First-principles data

Calculations on TiMoS4 (P-6m2) (uniaxially strained by +1.5% along [1-100]) with DFT (PBE) (remark: doubtful: the average over energy may be far from the value at the Fermi level itself, and can even change the other way) yield a density of states within about 0.2 eV of the Fermi level of 0.209 states/eV per atom.
Calculations on TiPtSi2 (Pmn21) with WC yield a density of states within about 0.2 eV of the Fermi level of 0.351 states/eV per atom.
With DFT (PBE), we obtain for Sn2SbNbO6 (P4/mmm) a density of states within about 0.2 eV of the Fermi level of 0.222 states/eV per atom.
With DFT (PBEsol), we obtain for Ru2NiAl3 (Cmmm) (biaxially strained by +1.5% in the (001) plane) (remark: doubtful: the average over energy may be far from the value at the Fermi level itself, and can even change the other way) a density of states within about 0.2 eV of the Fermi level of 0.294 states/eV per atom.
With WC, we obtain for a two-dimensional structure of Nb3S5Te a density of states within about 0.2 eV of the Fermi level of 0.879 states/eV per atom.
With DFT (r2SCAN), we obtain for Pt2PdNiSi4 (Pm) (-0.75% biaxial strain in the (001) plane) a density of states within about 0.2 eV of the Fermi level of 0.250 states/eV per atom.
Calculations on Ag5CuSn2 (Pm) (biaxially strained by +3% in the (001) plane) with DFT (PBE) (remark: doubtful: the k-mesh, or the interpolation on it, may be too coarse) yield a density of states within about 0.2 eV of the Fermi level of 0.294 states/eV per atom.
With DFT (PBEsol), we obtain for TiMo3Al2C2 (P3m1) (uniaxially strained by -1% along [0001]) (remark: doubtful: the k-mesh, or the interpolation on it, may be too coarse) a density of states within about 0.2 eV of the Fermi level of 0.359 states/eV per atom.